Calculated properties

When Ni5Al3 (Pbam) is calculated with DFT-r2SCAN, the g(EF) is 0.51 per eV per atom.

When Li9SrCd3 (C2/m) is calculated with DFT-r2SCAN, the g(EF) is 0.38 per eV per atom.

When Sr3Pt7Cu2 (R-3m) is calculated with DFT-r2SCAN, the g(EF) is 0.49 per eV per atom.

When Y2Mo4Ga3C3 (C2/c) is calculated with DFT-r2SCAN, the g(EF) is 0.42 per eV per atom.

When NbCu3 (Pmmn) is calculated with DFT-r2SCAN, the g(EF) is 0.29 per eV per atom.

When La2Pt3Zn4Ga (P-4m2) is calculated with DFT-r2SCAN, the g(EF) is 0.48 per eV per atom.

When Pd2AgAu3In3 (P-62m) is calculated with DFT-r2SCAN, the g(EF) is 0.27 per eV per atom.

When Zr4Ni2In5 (P2/m) is calculated with DFT-r2SCAN, the g(EF) is 0.45 per eV per atom.

When Ba5Zn4Al (P4/mmm) is calculated with DFT-r2SCAN, the g(EF) is 0.69 per eV per atom.

When CoNiRh (P21/m) is calculated with DFT-r2SCAN, the g(EF) is 0.94 per eV per atom.

When Ca2RhHfO6 (P2_1/c) is calculated with DFT-r2SCAN, the g(EF) is 0.17 per eV per atom.

When Mg2NbPt3 (P4/mmm) is calculated with DFT-r2SCAN, the g(EF) is 0.40 per eV per atom.

When Sr2Ir4SnGe3 (P-4m2) is calculated with DFT-r2SCAN, the g(EF) is 0.42 per eV per atom.

We ran DFT-r2SCAN on LaMg11Zn (C2/m) and found that its g(EF) is 0.36 per eV per atom.

When TiMnAs (Pnma) is calculated with DFT-r2SCAN, the g(EF) is 0.26 per eV per atom.

When C15 CeAl2 is calculated with DFT-r2SCAN, the g(EF) is 1.00 per eV per atom.

When Li2CeHfSe4 (P2/m) is calculated with DFT-r2SCAN, the g(EF) is 0.39 per eV per atom.

We ran DFT-r2SCAN on Cu6Zn5 (Immm) and found that its g(EF) is 0.24 per eV per atom.

When Pd2GeSb (P2_1/c) is calculated with DFT-r2SCAN, the g(EF) is 0.37 per eV per atom.

When Fe7Pd6 (Pbam) is calculated with DFT-r2SCAN, the g(EF) is 0.45 per eV per atom.

We ran DFT-r2SCAN on Fe2RhPt4Cu (P4mm) and found that its g(EF) is 0.57 per eV per atom.

When MgRuSi (Pnma) is calculated with DFT-r2SCAN, the g(EF) is 0.36 per eV per atom.

We ran DFT-r2SCAN on Zn7Al2 (P-31m) and found that its g(EF) is 0.27 per eV per atom.

We ran DFT-r2SCAN on Cu3Te2Se (Imm2) and found that its g(EF) is 0.71 per eV per atom.

When ZnIn2Sn (P4/mmm) is calculated with DFT-r2SCAN, the g(EF) is 0.41 per eV per atom.

When MgRh4Zn2Sn (P4/mmm) is calculated with DFT-r2SCAN, the g(EF) is 0.30 per eV per atom.

When Zr4CS5 (C2/m) is calculated with DFT-r2SCAN, the g(EF) is 0.34 per eV per atom.

We ran DFT-r2SCAN on Zr6C2O3N (C2/m) and found that its g(EF) is 0.31 per eV per atom.

We ran DFT-r2SCAN on ordered Ba1.5Sr3.5In2 (C2/m) and found that its g(EF) is 0.67 per eV per atom.

We ran DFT-r2SCAN on MgZrRh4Zn2 (P4/mmm) and found that its g(EF) is 0.35 per eV per atom.

We ran DFT-r2SCAN on ScCoAs (P-62m) and found that its g(EF) is 0.16 per eV per atom.

When Sr2PtCu3Ga4 (P-4m2) is calculated with DFT-r2SCAN, the g(EF) is 0.45 per eV per atom.